| Formula | Space group | Method | Result |
|---|---|---|---|
| tetragonal Sn₂CGe | P4̄m2 | DFT (PBEsol) | elastic stiffness coefficient c33 107.8 GPa; elastic stiffness coefficient c44 47.33 GPa; Voigt-Reuss-Hill Poisson ratio ν_VRH 0.296; Vickers hardness predicted by an empirical model 5.654 GPa; longitudinal acoustic velocity (polycrystalline average) 4.564 km/s; polycrystalline transverse sound velocity 2.458 km/s |
| tetragonal CuScTe₂ | P4̄2₁m | DFT (PBEsol) | elastic stiffness coefficient c33 79.66 GPa; elastic stiffness coefficient c44 37.94 GPa; Voigt-Reuss-Hill Poisson ratio ν_VRH 0.274; longitudinal acoustic velocity (polycrystalline average) 3.893 km/s; polycrystalline transverse sound velocity 2.173 km/s; ΘD (elastic) 250.2 K |